Calculated properties

Q: What does DFT-r2SCAN give for MgZnPbAs2 (P3m1)?
A: The mean Bader charge (Mg) is 1.61 e, the mean Bader charge (Zn) is 0.48 e, the mean Bader charge (Pb) is 0.78 e and the mean Bader charge (As) is -1.44 e.